Computed values

At the LDA level, a sheet of ZnMoO4 shows an electron affinity of 4.99 eV.

According to PBEsol, the (010) surface of InTiF5 in Imm2 (4.5 Å film) has a mean distance to the nearest neighbour of 1.937 Å, a distance between the film's outermost nuclei of 3.558 Å and a shortest distance between two atoms of 1.791 Å.

According to optB88-vdW, monoclinic ordered Hf₀.₇₅Ti₀.₂₅S₂ in #3 has a calculated widest gap near the Fermi level of 0.612 eV and a calculated gap between filled and empty levels of 0.612 eV.

At the r2SCAN level, a (010) surface slab of CuP₄ (t ≈ 7 Å, outermost P atoms replaced with Sb) shows a work function of 4.38 eV.